DFT results

We ran GGA-PBEsol on SnSi3 (Cmcm) (-2.25% biaxial strain in the (100) plane) and found that its largest Si–ligand distance in the first coordination shell is 2.519 Å and its relative change in the (100) interplanar spacing is 1.937 %. When silicon carbide (#44) is calculated with r²SCAN, the largest Si–ligand distance in the first coordination shell is 1.924 Å. When SiSSe (#12) (under 3 GPa pressure) is calculated with HSE06+D3, the largest Si–ligand distance in the first coordination shell is 2.256 Å and the volumetric strain is -17.48 %.